Calculated properties

| Formula | Space group | Theory | Remark | Result |
|---|---|---|---|---|
| ScHfIn | No. 129 | PET-MAD-S 1.6 (machine-learned potential) | - | bulk modulus 69 GPa |
| ordered InTe0.5Se0.5 | No. 46 | TM | doubtful: it includes the strain energy of another functional's geometry | formation enthalpy -0.36 eV atom⁻¹ |